Calculated properties

r2SCAN+rVV10 gives Na2Ba3 (space group I4/mmm) a density of 2.77 g/cm3, an energy relative to competing phases of 23 meV/atom, a cohesive energy per atom of 1.78 eV atom⁻¹ and a DOS(EF) of 0.85 per eV per atom.
r²SCAN predicts that the Ni-Cu-Al compound Ni₄CuAl₃ (space group No. 65) has a density of 6.86 g/cm3, an energy relative to competing phases of 9 meV/atom, a cohesive energy per atom of 4.68 eV atom⁻¹ and a DOS(EF) of 0.51 per eV per atom.
r²SCAN gives Gd2GaAsO7 (space group Imma) a density of 7.47 g/cm3 and a cohesive energy per atom of 5.73 eV atom⁻¹.
r²SCAN predicts that SrH₂Cl₄ (space group No. 43) has a density of 2.12 g/cm3, an energy relative to competing phases of 45 meV/atom and a cohesive energy per atom of 3.18 eV atom⁻¹.
r2SCAN+rVV10 predicts that the mercury indium telluride HgIn₄Te₃ (space group No. 13) has a density of 7.37 g/cm3, an energy relative to competing phases of 42 meV/atom, a cohesive energy per atom of 2.63 eV atom⁻¹ and a DOS(EF) of 0.31 per eV per atom.
r2SCAN+U gives NaV(HPO4)(PO4) (space group Pc) a density of 3.13 g/cm3 and an energy relative to competing phases of 62 meV/atom.
r2SCAN+U+rVV10 gives CuBa₂O₂I (space group No. 11) a density of 4.94 g/cm3 and an energy relative to competing phases of -5 meV/atom.
Experiment gives Zn3(PO4)2 (C2/c) a density of 3.83 g/cm³ (monoclinic). r2SCAN+rVV10 predicts that Zn3(PO4)2 (space group C2/c) has a density of 4.24 g/cm3, an energy relative to competing phases of -8 meV/atom and a cohesive energy per atom of 4.85 eV atom⁻¹.
r²SCAN gives the Ba-Pd-In compound BaPd₂In₃ (space group No. 63) a density of 7.94 g/cm3, an energy relative to competing phases of 9 meV/atom, a cohesive energy per atom of 3.54 eV atom⁻¹ and a DOS(EF) of 0.50 per eV per atom.
rev-vdW-DF2 gives Bi₄Te₃S₃ (space group No. 160) a density of 7.21 g/cm3 and an energy relative to competing phases of 10 meV/atom.
In experiments on SrCrF4 (I-4c2), the density is 4.07 g/cm³ (X-ray density, X-ray diffraction). r2SCAN+U gives the strontium chromium fluoride SrCrF₄ (space group No. 140) a density of 4.07 g/cm3 and an energy relative to competing phases of -6 meV/atom.
r²SCAN predicts that Er₂Li₂B₂TeO₁₀ (space group No. 14) has a density of 5.79 g/cm3 and an energy relative to competing phases of 34 meV/atom.